Compound & Space group & System & Method & Remark & Surface energy σ [J/m2] \\
\hline
LiSr2Ge3 & Pnnm & (010) surface, 17.6 Å film & DFT (PBE) & doubtful: it includes the strain energy of another functional's geometry & 0.42 \\
ZnMgSe$_{2}$(11-20) & P3m1 & slab thickness = 8.2 Å & DFT (LDA) & doubtful: it includes the strain energy of another functional's geometry & 0.48 \\
FeNi(110) & P4mm & slab thickness = 7.1 Å & DFT (PBE) & - & 2.31 \\
Cd$_{2}$CaAs$_{2}$(11-20) & P-3m1 & slab thickness = 8.9 Å & DFT (PBE) & - & 0.59 \\
B2 MgSc & Pm-3m & (110) surface, 10.1 Å film & RPBE & doubtful: it includes the strain energy of another functional's geometry & 0.99 \\
ZnCdSeTe(11-20) & P3m1 & slab thickness = 4.3 Å & DFT (PBE) & - & 0.10 \\
Sn$_{2}$Mg$_{2}$As$_{3}$(11-20) & R3m & slab thickness = 4.1 Å & SevenNet-l3i5 (machine-learned potential) & - & 0.25 \\
trigonal tellurium(0001) & - & slab thickness = 9.9 Å & PBE+D3(BJ) & - & 0.63 \\
MoWN$_{2}$(10-10) & P-3m1 & slab thickness = 9.8 Å & r2SCAN+D3(BJ) & - & 2.55 \\
TiIrSi2 & Pmc21 & (010) surface, 4.7 Å film & r2SCAN+rVV10 & doubtful: it includes the strain energy of another functional's geometry & 1.76 \\
güggenite (Cu$_{2}$MgO$_{3}$) & - & (010) facet, slab thickness = 9.5 Å & DFT (PBEsol) & doubtful: it includes the strain energy of another functional's geometry & 1.68 \\
GaInN$_{2}$(010) & Pmc2$_{1}$ & slab thickness = 17.7 Å & DFT (PBEsol) & doubtful: it includes the strain energy of another functional's geometry & 1.51 \\